[HSE06] ordered Mg0.25Zn0.75S0.5Se0.5 (P3m1): theoretical minimum direct band gap = 2.549 eV
[r²SCAN] zircon-type ScPO4 (I41/amd), Ge substituting for P, 1 in 6 (remark: doubtful: the moment doesn't fit the electron count, so bands are partly filled on this k-mesh): total magnetic moment per cell = 0.792 μB, maximum local spin moment = 0.084 μB
[PW91] Al2Ga2In2Sb5As (Cm), close dopant pair: theoretical HOMO-LUMO gap = 0.021 eV
[r²SCAN] Al3GaTe2Se2, sheet (remark: doubtful): valence band maximum below the vacuum level = 5.4 eV
[PBE+D3(BJ)] ordered MoS0.75Se0.5Te0.75 (P3m1), I_Te defect (site 2 of 3), 1 out of 9: lattice constant a = 3.304 Å, length of lattice vector c = 25.59 Å, change in cell volume per atom = 0.048 %
[MS2] ilmenite lithium niobate: theoretical band gap = 4.2 eV [experimental value: LiNbO3 (R3c): optical gap 3.7 eV (single crystal)]
[PBE] zinc-blende GaN (F-43m), (110) surface, 4.8 Å film: specific surface energy = 1.8 J m-2
[rev-vdW-DF2] PtSnZr2S8 (C2/m) (remark: doubtful: the cell and its end members may not have kept one structure): mixing energy relative to ZrSnS4 and ZrPtS4 in the Imma structure = -8.417 meV/atom
[PBEsol] In2PAs (R-3m): DOS within ~0.4 eV of EF = 0.477 states/eV per atom
[HSE06] Ge (P43212), (001) surface, 10.7 Å film, hydrogen-capped: conduction band minimum below the vacuum level = 3.7 eV
[PBE] ordered Si0.5Sn0.5 (R-3m), (10-11)-oriented surface, H-capped slab of thickness 10.7 Å: work function Φ = 3.9 eV
[PBEsol] AuCo3 (Pm-3m): average volume per atom = 12 Å^3/atom
[LDA] Mo4W2TaTi (R-3m), Hf_Ti defect, 1 out of 4: DOS within ~0.4 eV of EF = 0.585 states/eV per atom
[PBE] ordered Sb2S0.5Se2.5, neutral V_Se defect (site 2 of 3) in a sheet, supercell of 20 atoms: valence band maximum below the vacuum level = 4.8 eV
[PBEsol] Bi2O2S (bismuth oxysulfide) (I4/mmm): lattice constant a = 3.819 Å, length of lattice vector c = 11.91 Å, mass density = 9.216 g/cm3, mean distance to the closest neighbouring atom = 2.479 Å, smallest interatomic separation = 2.302 Å
[PET-OMat-S (machine-learned potential)] high-temperature clinoenstatite (magnesium metasilicate) (C2/c), (001)-oriented surface, 7.4 Å thick film: specific surface energy = 1.4 J m-2